Computed values

AgZnAlS3 in Cm, using the AgZnGaS3 cell parameters
functional: HSE06
remark: without LO-TO splitting
highest zone-center phonon frequency: 474 cm⁻¹

aluminum monotelluride in R-3m, -0.75% (0001) biaxial strain
functional: PBEsol+D3
energy relative to the unstrained cell: 1.012 meV/atom
mean in-plane stress, positive in tension: -0.633 GPa